According to PBEsol, PbAl2ZrO6 (I-42m) has a formation energy from the elements of -2.62 eV atom⁻¹.

According to LDA, Li2InFeO4 (I-4m2) (under +2.4% shear between [100] and [001]) has a mean nearest-neighbor separation of 1.998 Å, a minimum first-shell distance around Li of 2.043 Å and a longest Li–neighbour distance in the first coordination sphere of 2.246 Å.

According to PBE, L12 MnPt3 (Pm-3m) (spins alternating (111) planes) (remark: doubtful: it includes the strain energy of another functional's geometry) has a ΔE vs. FM start of 189.6 meV per Mn atom.

At the PBEsol level, RuTiCN (P63mc) (at 6 GPa) shows an average volume per atom of 9.8 A^3/atom.

According to PET-OMAD-S (machine-learned potential), ordered In1.5Ga0.5O3 (R3) ((0001) in-plane biaxial strain of -1%) has an energy difference ΔE with respect to the unstrained lattice of 2.269 meV per atom and a mean in-plane normal stress in the tension-positive convention of -3.094 GPa.

According to PBEsol, ordered ZnSe0.5Te0.5 (P3m1) has a bulk modulus B_0 of 57 GPa.

According to vdW-DF-cx, Ca3SiSe (P3m1) has an average volume per atom of 28.0 A^3/atom.

According to HSE06@PBE, RbCdGeAs2 (P-1) (-3.6% [100] uniaxial strain, lateral dimensions fixed) has a computed energy band gap of 1.23 eV.